DFT results

At the PBEsol level, a neutral germanium vacancy in tetragonal NbWGeSi$_3$ (No. 99) (relative to the pure elements, supercell of 24 atoms) shows a formation enthalpy of 2.9 eV. At the optB88-vdW level, a neutral native phosphorus interstitial in tetragonal Al$_2$NP (No. 115) (relative to the pure elements, supercell of 32 atoms) (remark: doubtful: it includes the strain energy of another functional's geometry) shows a formation enthalpy of 2.1 eV.